With GGA-PBEsol, we obtain for hexagonal ScAuO₂ in P6₃/mmc (under biaxial strain of -1% in the (0001) plane) (remark: without LO-TO splitting) a highest phonon wavenumber at q = 0 (without LO–TO splitting) of 695 1/cm.
Calculations on rhombohedral ScAsO₃ in R3m with DD-RSH-CAM yield a theoretical band gap of 6.98 eV.
With GGA-PBEsol, we obtain for Li2CaOS in P4/mmm a lowest q = 0 optical phonon frequency ν_opt (minus sign if imaginary) of -75.16 1/cm, an average high-frequency dielectric constant of 4.536, a direction-averaged n(0) of 2.130 and a n_e − n_o of -0.004.
With PET-MAD-S 1.6 (machine-learned potential), we obtain for monoclinic Nb₂Cu in P2₁/m (at the lattice parameters of V₂Cu) a lowest q = 0 optical phonon frequency ν_opt (minus sign if imaginary) of 115.8 1/cm.
With TM, we obtain for WRu3 in Pm-3m a theoretical band gap of 0.00 eV.
Calculations on YTaN2 in P63/mmc with AM05 yield a volume per atom of 11.8 Å^3/atom.
Calculations on rhombohedral MnHfCl₆ in R3̄ with GGA-PBEsol (remark: without LO-TO splitting) yield a highest phonon wavenumber at q = 0 (without LO–TO splitting) of 340 1/cm.
With PBEsol+D3(BJ), we obtain for tetragonal SrMg₂As₂ in I4/mmm an extinction coefficient at 193 nm of 2.182.
With HSE, we obtain for tetragonal magnesium acetylide in P4₂/mnm (under biaxial strain of -0.5% in the (001) plane) a theoretical minimum direct band gap of 4.005 eV.
With HLE17, we obtain for cubic RbKS in F4̄3m a theoretical band gap of 3.50 eV.
Calculations on orthorhombic Ga₄NPAs₂ in Amm2 with OFR2 yield a DOS near E_F (about ±0.2 eV) of 0.093 states/eV per atom.
With GGA-PBEsol, we obtain for cubic ScPtCuIn in F4̄3m a volume per atom of 16.6 Å^3/atom.
With GGA-PBEsol, we obtain for monoclinic PbCd₂SeTe₂ in Cm (+1.5% [010] uniaxial strain) a lowest q = 0 optical phonon frequency ν_opt (minus sign if imaginary) of 21.72 1/cm, an average high-frequency dielectric constant of 8.672 and a direction-averaged n(0) of 2.945.
With r²SCAN, we obtain for KAu2PSe4 in I222 (at 3 GPa) a volume per atom of 25.2 Å^3/atom.
Calculations on triclinic Cs₂Bi₂O₅ in P1 (-0.75% [100] uniaxial strain) with GGA-PBEsol yield a lowest q = 0 optical phonon frequency ν_opt (minus sign if imaginary) of 37.85 1/cm, an average high-frequency dielectric constant of 4.555 and a direction-averaged n(0) of 2.134.
With DFT-LDA, we obtain for orthorhombic Zn₂Hg₂SSeTe₂ in Fmm2 a G_H of 19.99 GPa, an isotropic Young's modulus in the Voigt–Reuss–Hill (VRH) scheme of 53.82 GPa, a highest phonon frequency at q = 0 for the cell used in the calculation of 276.3 1/cm, an enthalpy of mixing ΔH_mix from the I4̄2m end members Hg₄SSeTe₂ and Zn₄SSeTe₂ of 12.72 meV per atom, a ν_H of 0.346 and a polycrystalline longitudinal sound velocity of 3.484 km/s.